First-principles data

- La2Au4ZnBi (P-3m1): r2SCAN energy of formation -0.73 eV per atom